[PW91] Ta5ZrC3Si3 (Cm, #8): DOS near EF (about ±0.4 eV) = 0.408 states/eV per atom
[r2SCAN+rVV10] ordered Hf0.25Ti0.75Si2 (Amm2, #38), -3% biaxial strain parallel to (100), zero out-of-plane strain: DOS near EF (about ±0.4 eV) = 0.227 states/eV per atom
[r²SCAN] Ga4B2N3As3 (Cm): DOS near EF (about ±0.4 eV) = 0.188 states/eV per atom
[vdW-DF-C09] TiTaSi4 (P2_1/m, #11), P21/m-ordered, unlike-pair fraction 67%: DOS near EF (about ±0.4 eV) = 0.396 states/eV per atom
[RPBE] Ruddlesden-Popper Sr3Mo2O7, +1% (001) biaxial strain: DOS near EF (about ±0.4 eV) = 0.384 states/eV per atom, mean in-plane stress σ∥ (positive = tensile) = 2.463 GPa
[PBE] HfZr5N6 (C2/m, #12), +2% biaxial strain parallel to (100), zero out-of-plane strain: DOS near EF (about ±0.4 eV) = 0.315 states/eV per atom
[WC] LiLaVAs2 (Pmmm, #47), AFM stacking of FM (100) layers: DOS near EF (about ±0.4 eV) = 0.672 states/eV per atom, maximum site-projected spin moment = 2.059 μ_B
[PBE+D3] InSn2 (P2) (remark: doubtful): DOS near EF (about ±0.4 eV) = 0.553 states/eV per atom